First-principles data

| crystal | symmetry | system | functional | E_vac − E_F [eV] |
|---|---|---|---|---|
| tetragonal VTaN | No. 129 | (001) surface plane | r²SCAN | 2.99 |
| hexagonal Ca3BaNa3 | No. 187 | (11-20) surface plane | r²SCAN | 2.71 |
| orthorhombic IrNiTa | No. 62 | (013) surface plane, spin polarisation off | r²SCAN | 4.86 |
| tau-MnAl | P4/mmm | (201) surface | r²SCAN | 4.33 |
| orthorhombic NiMgSi | No. 62 | (112) surface plane, spin polarisation off | r²SCAN | 4.13 |
| tetragonal Pt2CaSi2 | No. 139 | (112) surface plane | r²SCAN | 4.20 |
| tetragonal Nb2B | No. 136 | (100) surface plane | r²SCAN | 4.46 |
| trigonal Ca2Na2N | No. 164 | (0001) surface plane | r2SCAN+rVV10 | 3.62 |